Calculated properties

| formula | space group | functional | result |
|---|---|---|---|
| MgZr₄Rh₅ | P4/mmm | r²SCAN | E_f -0.80 eV atom⁻¹ |
| BaAmCl₆ | R3̄ | HSE06 | calculated direct band gap 1.86 eV |
| Pd2CuAgAu4 | P4/mmm | r²SCAN | avg. Bader charge (Pd) 0.01 e; avg. Bader charge (Cu) 0.42 e; avg. Bader charge (Ag) 0.26 e; avg. Bader charge (Au) -0.17 e |
| Sr₄O(SeO₃)Se₂ | Pm | r²SCAN | avg. Bader charge (Sr) 1.57 e; avg. Bader charge (O) -1.33 e; avg. Bader charge (Se) -0.33 e |
| Li₄BeN₂ | R3̄m | r²SCAN | electron occupation of the 2p subshell per nitrogen atom 4.7; occupied N 2p band centre relative to the VBM -1.76 eV |
| FeNiRhPd | Pmmm | r²SCAN | elastic tensor component C44 115 GPa; elastic tensor component C55 133 GPa; elastic tensor component C66 151 GPa |
| MgAgIn2 | R-3m | r²SCAN | volume 21.9 Å³ per atom |
| NaTm(CO₃)₂ | C2/c | r²SCAN shifted to the HSE06 gap | n(0) 1.63; high-frequency relative permittivity 2.65; n(589 nm) 1.64; optical anisotropy Δn in the long-wavelength limit 0.182; birefringence at 589 nm 0.191; Abbe value 63 |
| BiAsN | C2/m | r²SCAN+rVV10 | calculated direct band gap 0.28 eV; calculated Eg (with SOC) 0.14 eV |
| YPtIn₄ | Cmcm | r²SCAN | electron occupation of the 5p subshell per indium atom 2.1; normalized first moment of the occupied In 5p projected density of states about EF -3.57 eV |
| YbCo2Si2 | I4/mmm | r²SCAN | bare Drude plasma energy 3.68 eV; lowest bare plasma energy over all polarisations 3.17 eV; lowest-energy plasmon 17.61 eV; plasmonic figure of merit −ε′/ε″ at 633 nm 0.24; solar absorptivity of the opaque material 44 %; visible light transmittance of a 10 nm film 38 % |
| VPt₂Au | P4/mmm | r²SCAN | E_f -0.41 eV atom⁻¹ |
| LaNi₅As₂ | Immm | r²SCAN | Ni–As nearest-neighbor distance 2.25 Å; La–As nearest-neighbor distance 3.06 Å |
| PO₂ | P2₁/m | HSE06 | calculated direct band gap 6.23 eV; calculated Eg (with SOC) 6.17 eV |
| BaZn₂GaSi | I4mm | r²SCAN | B0 60 GPa |
| Pb₂ScUS₆ | P2₁/c | r²SCAN | Sc–S nearest-neighbor distance 2.58 Å; U–S nearest-neighbor distance 2.61 Å; Pb–S nearest-neighbor distance 2.88 Å |
| Y₁₂Ni₅Sn | Immm | r²SCAN | volume 24.9 Å³ per atom |
| MgSb₄Te₇ | P3̄m1 | r²SCAN+rVV10 shifted to the HSE06 gap | n(E ⊥ c) at 589 nm 5.12; refractive index for 589 nm light polarised parallel to the c-axis 7.24 |
| RhPtSb₂ | P3̄m1 | r²SCAN | average Bader volume of Rh 17.8 Å^3; average Bader volume of Pt 21.1 Å^3; average Bader volume of Sb 20.4 Å^3 |
| Cr₂Se₃ | C2/m | r²SCAN | elastic tensor component C44 43.8 GPa; elastic tensor component C55 39.5 GPa; elastic tensor component C66 41.1 GPa; elastic tensor component C15 11.2 GPa; elastic tensor component C25 -4.6 GPa; elastic tensor component C35 -5.8 GPa |
| MoF₄ | Fmmm | r²SCAN+U+rVV10 | me*[100] 4.7 m_0; electron mass parallel to the b-axis 8.4 m_0; electron effective mass me* along the c direction 8.8 m_0 |
| FePtAu₂ | P4mm | r²SCAN | real part of the dielectric function at 633 nm -9.4; absorptive part ε2 of the complex permittivity for 633 nm light 22 |
| MnCoGe | Ima2 | r²SCAN | bulk resistivity times mean free path along the axis where the product is largest 50.7 ×10⁻¹⁶ Ω m²; charge-current spin polarization Pj 77 % |
| Cd₂SiAs₄ | Pnma | r²SCAN | slope of Eg versus pressure 23.7 meV/GPa; calculated band gap volume deformation potential -1.21 eV; calculated direct band gap deformation potential ∂Eg,dir/∂ln V -4.73 eV; bulk modulus −V(∂P/∂V) 51.3 GPa |